According to r²SCAN, LiFe2Pt in F-43m has a mass per unit volume of 10.28 g/cm3, a formation energy with respect to competing phases of 180 meV per atom, a cohesive energy E$_{c}$ of 4.30 eV/atom and an electronic density of states at the Fermi level N(E$_{F}$) of 0.66 per eV per atom.
According to r²SCAN+rVV10, Ni$_{2}$SiTe$_{4}$ in I4/mmm, no. 139 has a mass per unit volume of 6.66 g/cm3, a formation energy with respect to competing phases of 213 meV per atom, a cohesive energy E$_{c}$ of 3.55 eV/atom and an electronic density of states at the Fermi level N(E$_{F}$) of 0.46 per eV per atom.
At the r²SCAN level, Ca$_{2}$SnPF$_{3}$ in P-3m1, no. 164 shows a mass per unit volume of 3.76 g/cm3, a formation energy with respect to competing phases of 21 meV per atom and a cohesive energy E$_{c}$ of 4.84 eV/atom.
According to r²SCAN, Cs2HgSn in Cmcm has a mass per unit volume of 5.21 g/cm3, a formation energy with respect to competing phases of -15 meV per atom and a cohesive energy E$_{c}$ of 1.61 eV/atom.
According to r²SCAN, Cu$_{5}$InO$_{4}$ in P-1, no. 2 has a mass per unit volume of 6.41 g/cm3, a formation energy with respect to competing phases of 85 meV per atom, a cohesive energy E$_{c}$ of 4.09 eV/atom and an electronic density of states at the Fermi level N(E$_{F}$) of 0.13 per eV per atom.
According to r²SCAN, CuBe$_{2}$GaS$_{4}$ in I-4, no. 82 has a mass per unit volume of 3.55 g/cm3, a formation energy with respect to competing phases of 16 meV per atom and a cohesive energy E$_{c}$ of 4.22 eV/atom.
According to r²SCAN, LiTaO2 in R3m has a mass per unit volume of 8.96 g/cm3 and a cohesive energy E$_{c}$ of 6.33 eV/atom.
According to r²SCAN, NiPdF$_{4}$ in P2$_{1}$/c, no. 14 has a mass per unit volume of 5.91 g/cm3, a formation energy with respect to competing phases of 25 meV per atom and a cohesive energy E$_{c}$ of 3.85 eV/atom.
At the r²SCAN+rVV10 level, InZrSbO6 in P21 shows a mass per unit volume of 6.50 g/cm3, a formation energy with respect to competing phases of 22 meV per atom and a cohesive energy E$_{c}$ of 5.61 eV/atom.
At the r²SCAN level, VWNi2 in P21/m shows a mass per unit volume of 11.71 g/cm3, a formation energy with respect to competing phases of 57 meV per atom, a cohesive energy E$_{c}$ of 5.61 eV/atom and an electronic density of states at the Fermi level N(E$_{F}$) of 0.60 per eV per atom.
According to r²SCAN, LaNb8O14 in Pbam has a mass per unit volume of 6.51 g/cm3, a formation energy with respect to competing phases of 14 meV per atom, a cohesive energy E$_{c}$ of 6.92 eV/atom and an electronic density of states at the Fermi level N(E$_{F}$) of 0.16 per eV per atom.
According to r²SCAN, ZrCoPd2 in P4/mmm has a mass per unit volume of 10.04 g/cm3, a formation energy with respect to competing phases of 80 meV per atom, a cohesive energy E$_{c}$ of 5.21 eV/atom and an electronic density of states at the Fermi level N(E$_{F}$) of 0.27 per eV per atom.